hydroxylated monoclinic HfO2(001), with 7.6 bridging OH per nm², recoil ejection of Hf from the surface, kick along the outward normal to the Hf atom, which has 6 Hf-O bonds to the surface and lies 1.70 Å below the highest atom, 1.06 nm² cell at 0 K | r2SCAN meta-GGA (remark: not checked against measurements) | frozen-atom removal energy (to take neutral Hf far away with every atom frozen) 24.68 eV
gallium zinc oxide (amorphous, 1 Ga per 5 Zn), Zn atom (bonded to 4 O; 2.39 Å from the defect) at an O vacancy holding one H (charge +1; as H on metal; the missing O was bonded to 1 Ga and 3 Zn; nearest metals Ga at 1.7 Å, Zn at 2.0 Å, Zn at 2.3 Å, Zn at 2.4 Å and Zn at 3.4 Å) | LAK on r²SCAN geometries (remark: such values missed their lab check; a learned potential made the glass) | quadrupole coupling C_Q of ⁶⁷Zn 30.6 MHz
monoclinic gallia, Se incorporated on the O sublattice, charge +1, spin 1/2, on the O site with 3 Ga at a mean 1.91 Å, about C1 symmetry, nucleus: Ga with 5 O at 1.91 to 2.07 Å and 1 Se at 2.51 Å, 2.51 Å from the atom with the most spin | r²SCAN on HSE06 geometries (remark: this charge is never the stable one) | quadrupole coupling eQVzz/h of ⁶⁹Ga -6.29 MHz | net spin on the atom (in its Voronoi cell) 0.037 electrons
heavily selenium-doped In$_{2}$O$_{3}$ (Ia-3) with 4.17% oxygen-site substitution (1.9×10²¹ cm⁻³), periodic array of neutral dopants, at the undoped r2SCAN lattice, no spin-orbit coupling | LAK on r²SCAN geometries (remark: the same calculation in HSE06 missed its lab check; other states lie between the host-like edges) | calculated change in the band gap on doping (between the host-like band edges) 0.245 eV
short-circuited Al(111)/wurtzite Al$_{0.67}$Sc$_{0.33}$N(0001)/Al(111) capacitor, 8 cation planes thick, ordered alloy with zigzag chains of the rarer cation, fcc Al strained to fit the film, abrupt single-domain model, polarized from bottom to top, with one N vacancy in the layer of cation plane 4 from the bottom, one per 55 Å², neutral cell, planes counted from the interface that the polarization points away from | r²SCAN+rVV10 (remark: not checked against measurements; an electrode reconstructed) | out-of-plane polar cation-anion offset in cation plane 1 0.42 Å | out-of-plane polar cation-anion offset in cation plane 2 0.43 Å | out-of-plane polar cation-anion offset in cation plane 3 0.43 Å | out-of-plane polar cation-anion offset in cation plane 4 0.49 Å | out-of-plane polar cation-anion offset in cation plane 5 0.54 Å | out-of-plane polar cation-anion offset in cation plane 6 0.54 Å
Ta-vacancy diffusion along the (10-12) twin boundary in WC-type TaN | RPBE (remark: not checked against measurements; the defect probably lies lower away from the boundary) | segregation energy from the same defect in bulk TaN (negative if bound) -0.46 eV
gaseous Co2(CO)8, name: dicobalt octacarbonyl | G0W0@ωB97X-D3(BJ)//ωB97X-D3(BJ) (remark: not checked against measurements) | binding energy of occupied level 13 (counted from the highest, with levels of like energy grouped) 16.4 eV | binding energy of occupied level 14 (counted from the highest, with levels of like energy grouped) 17.1 eV | binding energy of occupied level 15 (counted from the highest, with levels of like energy grouped) 19.0 eV | binding energy of occupied level 16 (counted from the highest, with levels of like energy grouped) 19.5 eV | binding energy of occupied level 17 (counted from the highest, with levels of like energy grouped) 20.0 eV | binding energy of occupied level 18 (counted from the highest, with levels of like energy grouped) 35.0 eV
amorphous InGaZnO_x (In/Ga/Zn molar ratio 2/1/2), Zn atom (neighbours O at 1.90, 1.95, 2.00 and 2.02 Å; nearest metal Zn at 3.06 Å; 2.7 Å from the defect) at an O vacancy (charge +2; the missing O was bonded to 1 In, 1 Ga and 1 Zn; nearest metals Zn at 2.7 Å, Zn at 2.7 Å, Ga at 2.8 Å, In at 3.1 Å and Ga at 3.6 Å) | r2SCAN meta-GGA (remark: such values missed their lab check; a learned potential made the glass; includes a lasting rearrangement of the glass; the sign means little, as η is near 1) | quadrupole coupling C_Q of ⁶⁷Zn 22.7 MHz | field-gradient asymmetry η 0.95